{"formula": "nickel dinitrate", "sg": "Pa3̄", "xc": "r²SCAN+U", "bulk modulus B_0 [GPa]": 55}
{"formula": "TiSn6F16", "sg": "C2/c", "xc": "r²SCAN+rVV10", "bulk modulus B_0 [GPa]": 24}
{"formula": "Se1 Te1", "sg": "I4/mmm", "xc": "r²SCAN+rVV10", "bulk modulus B_0 [GPa]": 63}
{"formula": "C₂H₅ClN₆PbS", "sg": "P2₁/c", "xc": "r²SCAN+rVV10", "bulk modulus B_0 [GPa]": 26}
{"formula": "Ca2 La1 Mg1", "sg": "I4/mmm", "xc": "DFT (r2SCAN)", "bulk modulus B_0 [GPa]": 24}
{"formula": "Ga1 Ni5 Sc6", "sg": "Cmmm", "xc": "DFT (r2SCAN)", "bulk modulus B_0 [GPa]": 111}
{"formula": "Ba3 O9 Sn2 Y1", "sg": "P3̄m1", "xc": "DFT (r2SCAN)", "bulk modulus B_0 [GPa]": 138}
{"formula": "B1 Sn6 Ti10", "sg": "P3̄1m", "xc": "DFT (r2SCAN)", "bulk modulus B_0 [GPa]": 117}
{"formula": "CsDySiS4", "sg": "P212121", "xc": "r²SCAN+rVV10", "bulk modulus B_0 [GPa]": 29}
{"formula": "P2 S6 Sc1", "sg": "R3", "xc": "r²SCAN+rVV10", "bulk modulus B_0 [GPa]": 22}
{"formula": "Al1 N1 Zr2", "sg": "R3̄m", "xc": "DFT (r2SCAN)", "bulk modulus B_0 [GPa]": 145}
{"formula": "Eu1 In2 Ni9", "sg": "P4/mbm", "xc": "DFT (r2SCAN)", "bulk modulus B_0 [GPa]": 144}
{"formula": "Ge1 Mn2 V1", "sg": "Fm3̄m", "xc": "DFT (r2SCAN)", "bulk modulus B_0 [GPa]": 109}
{"formula": "Al5 Ca1", "sg": "P6/mmm", "xc": "DFT (r2SCAN)", "bulk modulus B_0 [GPa]": 67}
{"formula": "Al4 Co1 Rh1 Y2", "sg": "Amm2", "xc": "DFT (r2SCAN)", "bulk modulus B_0 [GPa]": 95}
{"formula": "scandium monosulfide", "sg": "P6₃/mmc", "xc": "DFT (r2SCAN)", "bulk modulus B_0 [GPa]": 107}
{"formula": "Mn2ZnIn", "sg": "P4/mmm", "xc": "DFT (r2SCAN)", "bulk modulus B_0 [GPa]": 79}
{"formula": "La2 P1 Rh6", "sg": "Fm3̄m", "xc": "DFT (r2SCAN)", "bulk modulus B_0 [GPa]": 158}
{"formula": "In1 Mg2 Y1", "sg": "P4/mmm", "xc": "DFT (r2SCAN)", "bulk modulus B_0 [GPa]": 51}
{"formula": "YBCO6.5", "sg": "Fmmm", "xc": "DFT (r2SCAN)", "bulk modulus B_0 [GPa]": 109}
{"formula": "FeNiZn", "sg": "I4mm", "xc": "DFT (r2SCAN)", "bulk modulus B_0 [GPa]": 158}
{"formula": "As3 Ca2 Ga1 Ni4", "sg": "P4̄m2", "xc": "DFT (r2SCAN)", "bulk modulus B_0 [GPa]": 109}
{"formula": "Ga1 Mn4 Ti1", "sg": "C2/m", "xc": "DFT (r2SCAN)", "bulk modulus B_0 [GPa]": 87}
{"formula": "B1 Ru2 Y1 Zn2", "sg": "P4/mmm", "xc": "DFT (r2SCAN)", "bulk modulus B_0 [GPa]": 154}